Crystal, Space group, System, Method, Remark, Result
C2H5 adsorbed on Ru(0001) precovered with 1.3 dmpd per nm², -, "1.59 nm² cell, dmpd: 2,4-dimethylpentadienyl", optB88-vdW//rev-vdW-DF2, the same calculation in rev-vdW-DF2 missed its lab check on clean surfaces, "formation energy (reference species: CH4(g), H2(g)) 0.98 eV"
diamond-cubic germanium, Fd-3m, "pair made of substitutional P and substitutional Sb, μ_tot(q = +2) = 0 μB, μ_tot(q = +1) = 1 μB", HSE, one charge is never the lowest (negative U); the pair isn't bound at some charges, (2+/+) double donor level above the valence band 0.48 eV; (2+/+) double donor level below the conduction band 0.31 eV
W on Zn's site with added H near the interface of amorphous Al2O3 on amorphous InGaZn4O7, -, 2.7 Å into the amorphous InGaZn4O7 from interface 1, HSE, one site in one model; this method missed its lab check, "isotropic HFCC (183W) of the atom with the largest spin population, charge state +4 -83.2 MHz"
a single Fe adatom on bare monoclinic HfO2(-111), -, -, r2SCAN+rVV10, "this method missed its lab check on metal adatoms; the adatom is metastable, as it's lower once it enters or rearranges the surface; functionals disagree on its spin", "adatom adsorption energy E_ads (gas-phase atom as zero, negative if bound) -2.230 eV"
hafnium mononitride, Fm-3m, "freestanding NW (wire axis ∥ [110], D = 1.05 nm), longitudinal transport at 300 K, one 24-atom Hf12N12 unit per period", PBEsol on rescaled r2SCAN geometries, not checked against measurements; another spin state competes, ballistic Landauer conductance at μ − EF = -0.2 eV 5.40 G₀; ballistic Landauer conductance at μ − EF = -0.1 eV 5.09 G₀; ballistic Landauer conductance at μ − EF = +0.1 eV 5.17 G₀; ballistic Landauer conductance at μ − EF = +0.2 eV 4.64 G₀
Ir(100) surface reaction cyclo[C(CH2CO)CHCHCHCH](ad) → cyclo[C(CH2)CHCHCHCH](ad) + CO(ad), -, -, RPBE//rev-vdW-DF2, -, activation barrier relative to the adsorbed reactant 0.62 eV
indium gallium zinc oxide, P2/m, "substitutional Re on the Ga site, Ga and Zn ordered in rows, charge +2, spin 1, about Cs symmetry, nucleus: O with 1 Re at 1.81 Å and 2 Zn at 2.08 Å, 1.81 Å from the atom with the most spin", HSE, -, ¹⁷O isotropic hyperfine coupling constant -3.77 MHz; ¹⁷O anisotropic HFCC A_aniso (A∥ = A_iso + 2A_aniso) -10.6 MHz; CQ(¹⁷O) 5.77 MHz; electric field gradient asymmetry parameter 0.33; Voronoi atomic spin population ρ 0.108 electrons; s-projected spin magnetization within the atom's PAW sphere 0.001 electrons
glassy TeO2, -, "reaction Te-O + NH3 → Te-NH2 + H-O of one molecule with one Te-O bond, attack at the Te of one TeO4 unit, 2.03 Å bond taken as typical, leaving O shared by 2 Te with a bridging angle of 123°", transition-state theory on r2SCAN+rVV10, not checked against measurements; a learned potential made the glass; other bonds change too; the attacked bond doesn't fully break; no tunnelling or back reaction, "lg r at 400 °C (reaction frequency r per bond in s⁻¹, gas uptake equilibrated at 1 bar) -11.8; lg r at 900 °C (reaction frequency r per bond in s⁻¹, gas uptake equilibrated at 1 bar) -4.6"
O2 adsorbed on a bare GaP(110) slab, -, "coverage 0.80 per nm², reacted: split into 2 × O (on Ga and P), 1 O-O bond opened", rev-vdW-DF2//r2SCAN+rVV10, the same calculation in r2SCAN+rVV10 missed its lab check; other products may be lower, "adsorption energy with surface reaction, referenced to the gas-phase molecule (exothermic negative) -4.62 eV"
amorphous indium gallium zinc oxide with an atomic ratio of In:Ga:Zn = 5:1:6, -, "O atom (neighbours In at 2.06 Å (which has 5 O), In at 2.07 Å (6 O), In at 2.11 Å (6 O)), pristine structure from quench run 6, 1 eV line broadening, absolute energy scale set by the measured peak of ZnO", r2SCAN with half a core hole, not checked against measurements; a learned potential made the glass, cross section at the 1st of 3 maxima in the O K-edge NEXAFS spectrum 0.85 Mb; O K-edge absorption cross section at the 2nd of 3 peaks 0.82 Mb; O K-edge XANES intensity at the top of peak 3 of 3 (as a cross section) 0.49 Mb
glassy GeS2, -, "reaction Ge-S + H2S → Ge-SH + H-S of one molecule with one Ge-S bond, one site chosen for a low-lying TS, d(Ge–S) = 2.14 Å, ∠Ge–S–Ge = 100°, 3 S on the attacked Ge, 2 Ge on the leaving S", PBE0-D3(BJ) on r2SCAN+rVV10 geometries, "barely checked against measurements; a learned potential made the glass; probably about 0.2 eV too low, to judge by coupled cluster on molecules; the attacked bond doesn't fully break", transition-state energy relative to the gas-phase molecule and pristine glass -0.31 eV; barrier to reaction from the molecule's energetically most favourable state beside the bond 0.91 eV
AlH(CH3)2 adsorbed on Al/Ni-terminated NiAl(110) precovered with 3.0 (EtCp) per nm², -, 1.64 nm² cell, r2SCAN+rVV10//rev-vdW-DF2, the same calculation in rev-vdW-DF2 missed its lab check on clean surfaces; the clean surface's cell may differ in width, adsorption energy relative to that on the clean surface (positive = destabilized) 0.51 eV